| Formula | System | Theory | Remark | Result |
|---|---|---|---|---|
| first transition state in the aqueous cleavage of the Al-N bond of Al(OH)2(H2O)-NHAl(OH)2(H2O) (a cluster model of AlN) by HO2⁻ (keeping its O-O bond) | 3 further explicit waters, etchant at 1 mol/L, a path on which the metal first binds the new group; at this point: Al-O forms and 2 H transfers | B3LYP-D4/C-PCM | - | r(Al–N_leaving) 1.970 angstrom; unsigned wavenumber of the imaginary mode 756 cm-1; bond-forming Al–O distance 1.966 angstrom; angle θ between the incipient bond and the bond to the leaving group (LG) 91 ° |
| dried amorphous SiO2, with strained, exposed Si and 1.4 free OH per nm² | Mo(CO)6 adsorbed, 1.45 nm² cell | transition-state theory on optB88-vdW//r²SCAN+rVV10 | not checked against measurements; one patch of a glass that a learned potential made; the slab has a lower form | Arrhenius Ea for molecular desorption at 250 °C 0.72 eV; base-10 logarithm of the rate constant for desorption of the intact molecule in s⁻¹ at 150 °C 8.5; base-10 logarithm of the rate constant for desorption of the intact molecule in s⁻¹ at 250 °C 10.2; base-10 logarithm of the rate constant for desorption of the intact molecule in s⁻¹ at 350 °C 11.3; base-10 logarithm of the rate constant for desorption of the intact molecule in s⁻¹ at 450 °C 12.1 |
| the gas-phase dissociative electron attachment e⁻ + CHF2CHF2 → CHF2⁻ + CHF2 | parent molecule: 1,1,2,2-tetrafluoroethane | r²SCAN-D4//ωB97X-D3(BJ) | not checked against measurements | thermochemical threshold Eth(0 K) 3.16 eV |
| gas-phase reaction FeF3 → FeF2 + F | - | PBE0-D3(BJ) | - | length of the Fe-F bond to the dissociating ligand before dissociation 1.749 angstrom; sum of Wiberg-Mayer bond orders to the leaving ligand 0.61; relaxed bond stiffness (inverse compliance) of the bond being cleaved 435 N/m; total Bader charge of the departing ligand in the reactant complex -0.66 e; electronic dissociation energy to frozen fragments 408 kJ/mol |